Computed values

Within one-shot HSE06 on r2SCAN+rVV10 orbitals and geometries, a free-standing (001) film of 3 cation layers cut from polar orthorhombic (Pca21) HfO2 (polar axis c, bare) (remark: not checked against measurements) is found to have an energy of the crystal that it was cut from relative to the bulk monoclinic (P21/c) phase of 71.9 meV per cation.